[SevenNet-l3i5 (machine-learned potential)] PbSnO2 (P4mm) (remark: doubtful: it includes the strain energy of another functional's geometry): energy relative to the Pmma ordering = 7.583 meV/atom
[optB88-vdW] ordered Si0.5Ge0.5 (C2/c) (remark: doubtful: it includes the strain energy of another functional's geometry): energy relative to the Pmma ordering = -3.603 meV/atom
[GFN1-xTB (tight binding)] ordered Sn0.5Si0.5 (Pmma), Pmm2-ordered, unlike-pair fraction 50%: energy relative to the Pmma ordering = 0.000 meV/atom
[MACE-MPA-0 (machine-learned potential)] ordered Ta0.5Nb0.5N (Amm2): energy relative to the Pmma ordering = 5.587 meV/atom